amorphous InGaZnO4 (cooled at 270 K/ps), In atom (neighbours O at 2.09, 2.11, 2.20, 2.20 and 2.27 Å; nearest metal Ga at 2.97 Å; 6.0 Å from the defect) at an O vacancy holding one H (charge 0; as H on metal; the missing O was bonded to 2 In, 1 Ga and 1 Zn; nearest metals In at 2.1 Å, Zn at 2.2 Å, In at 2.3 Å, Ga at 3.2 Å and Ga at 3.4 Å); LAK on r²SCAN geometries (remark: a learned potential made the glass; it may ionize in a larger cell; this form is never the stable one in HSE06); N_s↑ − N_s↓ in the atom's PAW sphere 0.005 electrons; α minus β p-electron population in the atom's PAW sphere 0.001 electrons; d-orbital spin population in the atom's PAW sphere 0.000 electrons